{"formula": "F-exchanged β-Si₃N₄(101̄0) (initially 4.5 NH₂ and 4.5 NH per nm², 4.5 NH₂ per nm² replaced by F)", "case": "1.32 nm² cell", "xc": "rev-vdW-DF2//r2SCAN+rVV10", "shift of the vacuum level from the unmodified surface, relative to the potential deep in the slab [eV]": 1.74}